Computed values

TiV3O8 (P2/m, monoclinic) by SevenNet-l3i5 (machine-learned potential) => bulk modulus 225 GPa
Cd5SSe2Te2 (R3m) by PBE => bulk modulus 41 GPa
Hf2Ta3C5 (Immm) by PET-OMat-S (machine-learned potential) => bulk modulus 277 GPa
WPN (P3m1) by PBEsol => bulk modulus 261 GPa
Cd3Hg2S4Se (R3m, rhombohedral) by Stillinger-Weber (force field) => bulk modulus 62 GPa
CuInSTe (R3m) by PET-OMAD-S (machine-learned potential) => bulk modulus 56 GPa
Ca3ZnO4 (P-43m) by MACE-MPA-0 (machine-learned potential) => bulk modulus 74 GPa
In2AlGa5O12 (P1, triclinic) by MACE-MPA-0+D3(BJ) (machine-learned potential) => bulk modulus 143 GPa
InGaSeTe (R3m, rhombohedral) by MACE-MPA-0+D3(BJ) (machine-learned potential) => bulk modulus 27 GPa
CdPdO2 (Pmna, orthorhombic) by MACE-MPA-0 (machine-learned potential) => bulk modulus 122 GPa
Y5In3O12 (P1, triclinic) by MACE-MPA-0 (machine-learned potential) => bulk modulus 141 GPa
RuPdGe2 (P21) by SevenNet-0 (machine-learned potential) => bulk modulus 95 GPa
Cd2Mg5Zn3Te10 (Pm) by SevenNet-l3i5 (machine-learned potential) => bulk modulus 36 GPa
TaNbV4N6 (Amm2, orthorhombic) by PET-OMAD-S (machine-learned potential) => bulk modulus 314 GPa
ScIn3O6 (R3, rhombohedral) by PBEsol => bulk modulus 171 GPa
Mg6CdHgZn4O12 (P1, triclinic) by SevenNet-l3i5+D3(BJ) (machine-learned potential) => bulk modulus 117 GPa
ZrMoN2 (P-6m2) by PBE => bulk modulus 279 GPa
Pb4S2SeTe (Cm, monoclinic) by PET-MAD-S 1.6 (machine-learned potential) => bulk modulus 47 GPa
Al4SnSiO10 (Amm2) by SevenNet-0 (machine-learned potential) => bulk modulus 185 GPa
ZnInAl3 (P-1, triclinic) by MACE-MPA-0 (machine-learned potential) => bulk modulus 54 GPa
InVC2 (R3m) by PET-OMat-S (machine-learned potential) => bulk modulus 133 GPa
Si2CSn (I-42d) by PBEsol => bulk modulus 114 GPa
Ba2GeSi (Amm2) by MACE-MPA-0 (machine-learned potential) => bulk modulus 30 GPa
Mg2SnGeN4 (Pc, monoclinic) by PET-OMat-S (machine-learned potential) => bulk modulus 128 GPa
Al4PAs3 (Pmm2, orthorhombic) by PBEsol => bulk modulus 75 GPa
BaSr3Si8 (R32, rhombohedral) by r2SCAN+rVV10 => bulk modulus 63 GPa
TiMoAl4 (C2/m, monoclinic) by PBEsol => bulk modulus 133 GPa
Sc4CN3 (Pm-3m, cubic) by PBEsol => bulk modulus 199 GPa
HfMoN2 (P-6m2, hexagonal) by PBEsol => bulk modulus 316 GPa
Cu6BrCl5 (P31m, trigonal) by LDA => bulk modulus 69 GPa
Ga5P2As2Sb (I-4m2, tetragonal) by PBEsol => bulk modulus 71 GPa
MnCoPdNi (Pmmm) by SevenNet-l3i5 (machine-learned potential) => bulk modulus 139 GPa